DFT results

- AsO2SY (P3m1): PBEsol electron effective mass 0.52 mₑ
- AlCa2F8 (C2/m), +3% shear strain between [100] and [010]: r2SCAN+D3(BJ) density of states within about 0.4 eV of the Fermi energy 1.046 states/eV per atom, E_strain 0.557 meV atom⁻¹, tangential stress 0.480 GPa
- Sc4InAlN6 (C2/m): PBEsol directionally averaged hole effective mass (harmonic mean) 0.493 mₑ, Hill shear modulus 142.4 GPa, Young's modulus (Voigt–Reuss–Hill average) 348.7 GPa, Voigt-Reuss-Hill Poisson ratio ν_VRH 0.224, polycrystalline P-wave velocity 8.834 km s⁻¹
- PdTaTi2 (P4/mmm): PBEsol density of states within about 0.2 eV of the Fermi energy 0.824 states/eV per atom, Fermi velocity averaged over the Fermi surface 3.956 10⁵ m/s, Hill shear modulus 54.93 GPa, Young's modulus (Voigt–Reuss–Hill average) 148.5 GPa, C11 211.0 GPa, C12 167.7 GPa
- zinc-blende beryllium sulfide: PBEsol on HSE06 bands + spin-orbit coupling (remark: doubtful) isotropic average of the electron mobility at T = 300 K 561.8 cm²/(V s)
- ordered Sn0.25Ge0.125Si0.625 (Pm): PET-MAD-S 1.6 (machine-learned potential) (remark: without LO-TO splitting) ω_max(Γ) 465 cm^-1
- Ag5AuTi2 (Cmmm): r²SCAN density of states within about 0.4 eV of the Fermi energy 0.667 states/eV per atom, spin polarization near the Fermi level 35.38 %, maximum zone-centre vibrational frequency of the computational cell 211.6 cm^-1, largest on-site spin moment 1.040 Bohr magnetons
- LiBTiO4 (I-4): PBEsol calculated band gap Eg 3.8 eV
- CaZn2PI3 (Pm): PET-OMAD-S+D3(BJ) (machine-learned potential) heat of formation -0.9 eV atom⁻¹
- AsBi2SbY4 (Cmmm): PET-MAD-S 1.6 (machine-learned potential) aggregate shear-wave velocity VS 2.275 km s⁻¹, Debye temperature (elastic) 243.9 K
- H2HfTe (R3m): LDA Hill shear modulus 71.16 GPa, Young's modulus (Voigt–Reuss–Hill average) 174.7 GPa, C11 228.8 GPa, C12 55.35 GPa, C13 38.02 GPa, C33 241.5 GPa
- boron monoselenide (P-3m1), on the lattice of BS: HSE06+D3(BJ) calculated Eg^dir 4.317 eV